Simulation summary

Nb2Ca4O9 [P-3c1], spin polarization neglected | r²SCAN | volume: 13.4 Å³/atom